| Crystal | Symmetry | System | Functional | Remark | Result |
|---|---|---|---|---|---|
| WMo9Ge6 | C2 | - | MS0 | - | average DOS within approximately ±0.4 eV of the Fermi level 0.649 states/eV per atom |
| CsMnCl3 | Pm-3m | - | DD-PBE0 | - | calculated width of the largest electronic gap close to E_F 6.124 eV; calculated energy gap between occupied and unoccupied states 6.124 eV; largest local spin magnetic moment μ_spin 4.530 μB |
| BaMoF6 | R-3 | - | DFT (r2SCAN) | - | V/N 24 A^3/atom |
| Ag2In2Te3Se | C2 | - | DFT (PBEsol) | - | K_0 46 GPa |
| WB | C2/c | Cd-on-W substitution, 1/14 substitution | hybrid DFT (HSE06) | - | average DOS within approximately ±0.4 eV of the Fermi level 0.295 states/eV per atom |
| Sn2Ge5Si | Cm | - | HISS | - | average DOS within approximately ±0.4 eV of the Fermi level 0.020 states/eV per atom |
| VSi2O6(001) slab | C2/c | slab thickness = 5.0 Å | DFT (PBEsol) | - | magnetization M 0.1 μB/atom |
| Ti2WSi2 | P4/mbm | - | MGGAC | - | average DOS within approximately ±0.4 eV of the Fermi level 0.394 states/eV per atom |
| Nb2Ru | I4/mmm | - | DFT-LDA | - | calculated energy gap 0.0 eV |
| TaW2MoN4 | P-6m2 | O-on-N substitution (next to 3 Mo and 3 W), 1/16 substitution | rMS-RPBEl | doubtful: it includes the strain energy of another functional's geometry | substitutional energy -0.4 eV |
| Ca2Ni4InSb3 | C222 | La-on-Ca substitution, 1/6 substitution | DFT (r2SCAN) | - | average DOS within approximately ±0.4 eV of the Fermi level 0.533 states/eV per atom |
| Cs2Rb2AgAuP2 | C2 | - | hybrid DFT (HSE06) | - | calculated energy gap 1.6 eV |
| TlCuHfSe3 | Cmcm | neutral Tl monovacancy, supercell of 36 atoms | DFT (r2SCAN) | - | average outward displacement of the defect's nearest neighbors -0.021 Å; maximum host-atom displacement Δr_max 0.150 Å |
| YMnGe | - | (001) film, about 14 Å thick (on the ordered crystal's own axes), with La for the outermost Y | HISS | - | average DOS within approximately ±0.2 eV of the Fermi level 0.312 states/eV per atom; degree of spin polarisation around E_F -31.74 %; largest local spin magnetic moment μ_spin 4.038 μB |
| CuCl4 | C2/m | - | rev-vdW-DF2 | - | magnetization M 0.2 μB/atom |
| Zr3PtNi2Zn3 | P31m | neutral Zn on the Zr site, supercell size: 27 atoms, reference: pure elements | DFT (PBEsol) | - | defect formation energy 1.6 eV |
| LuF3 | Pm-3m | O substituting for F, 1 in 24 | optB88-vdW | doubtful: it includes the strain energy of another functional's geometry | substitutional energy 4.1 eV |
| IrO2 | Pa-3 | F-on-O substitution, with 6.25% fluorine | DFT (r2SCAN) | - | average DOS within approximately ±0.4 eV of the Fermi level 0.600 states/eV per atom |
| Sn5PbSe8 | C2/m | - | DFT-LDA | doubtful: it includes the strain energy of another functional's geometry | ΔH_f -0.3 eV/atom |
| MgZn2Te3(100) slab | I-4m2 | slab thickness = 6.5 Å | WC | - | ionisation energy 5.4 eV |
| RuNi4 | I4/m | - | hybrid DFT (HSE06) | - | average DOS within approximately ±0.4 eV of the Fermi level 0.721 states/eV per atom |
| Hf3Si2 | P4/mbm | - | HSEsol | - | average DOS within approximately ±0.4 eV of the Fermi level 0.516 states/eV per atom |
| Sr2PtZn7 | C222 | - | vdW-DF2 | doubtful | average DOS within approximately ±0.4 eV of the Fermi level 0.434 states/eV per atom |
| Zr4NS | - | film, in (110) orientation,, ~8 Å slab cut parallel to {100} of the tetragonal parent structure, with Te occupying the outermost S sites | hybrid DFT (HSE06) | - | calculated energy gap 0.0 eV |